Calculations on triclinic CuWO4 in P-1 with r²SCAN yield a ΔEf of -1.79 eV atom⁻¹. When CuWO4 (P-1) is measured, the formation enthalpy is -1105 kJ/mol (298 K).

Calculations on cubic CaZrF6 in Fm-3m with r²SCAN yield an atomic volume of 19.4 Å³ per atom.